DFT results

Within r2SCAN+rVV10, CdZnTe2 (space group P3m1) is found to have a vibrational free energy at 50 K of 19 meV atom⁻¹, a vibrational free energy at 100 K of 12 meV atom⁻¹, a vibrational free energy at 200 K of -17 meV atom⁻¹, a vibrational free energy at 298 K of -58 meV atom⁻¹, a vibrational free energy at 600 K of -227 meV atom⁻¹ and a vibrational free energy at 1000 K of -511 meV atom⁻¹.
Within DFT (r2SCAN), CaBiGaB$_2$O$_7$ (space group Cmm2) is found to have a max. polar LO freq. of 1213 cm-1.